H/Si(100)-(2×1) (1 ML, one H per dimer atom), Nb atom (bonded to H and 5 Cl) of intact adsorbed NbCl5, coverage 0.85 per nm² / HSE06 ΔSCF on r2SCAN+rVV10 geometries (remark: its lab check passed, but had no case like this; its calibration, in a metal, may not carry over; less sure, as electrons probably drifted into a level that the hole pulls down; less sure for a transition metal in a compound) / Nb 3d5/2 core ionization energy (relative to the vacuum level of the surface with no adsorbate, calibrated using one experimental peak): 212.31 eV
pristine niobium (110) substrate, surface Nb atom (bonded to 10 Nb; level with the surface's top heavy atom; one of 16 alike) / PBEsol ΔSCF on r2SCAN+rVV10 geometries (remark: its lab check passed, but had no case like this) / Nb 3d5/2 binding energy (referenced to the Fermi level, calibrated to one measured line): 202.57 eV / Nb 3d5/2 CLS relative to the substrate component: 0.30 eV
gaseous niobium pentafluoride (NbF5), Nb atom (bonded to 5 F), isolated molecule / r2SCAN ΔSCF on r2SCAN+rVV10 geometries (remark: its lab check passed, but lacked some of these elements; its calibration, in a metal, may not carry over; less sure for a transition metal in a compound) / Nb 3d5/2 binding energy (referenced to the vacuum level, calibrated to one measured line): 217.11 eV